DFT results

HSE06 gives MgB2GeO6 (#148) a calculated minimum direct band gap of 6.781 eV.
r²SCAN+D4 predicts that CdSiP2 (I-42d) (+3.6% uniaxial strain along [110]) has a calculated minimum direct band gap of 1.349 eV. Measurements on unstrained CdSiP2 (chalcopyrite, I-42d) find a smallest direct gap of 2.65 eV (293 K, thermoreflectance).
r²SCAN+SOC predicts that GaHg2AgS4 (#121) has a calculated minimum direct band gap of 0.533 eV.
r²SCAN+SOC gives In4CdP4Se (#160) a calculated minimum direct band gap of 0.827 eV.
HSE06+D3(BJ) predicts that BiGaSe (#11) (on the lattice of AlBiSe) has a calculated minimum direct band gap of 0.893 eV.
HSE12 predicts that YVO4 (Cmcm) has a calculated minimum direct band gap of 5.398 eV. In experiments on YVO4 (I41/amd), the band gap is 3.7 eV (host lattice of activated phosphor).
r2SCAN gives SnPtSeS2 (#12) (-2.25% biaxial strain in the (010) plane, other dimensions held) a calculated minimum direct band gap of 1.410 eV.
GW (G₀W₀@r²SCAN) predicts that AlNaAsH (#186) (+2% uniaxial strain along [11-20], other dimensions held) has a calculated minimum direct band gap of 3.686 eV.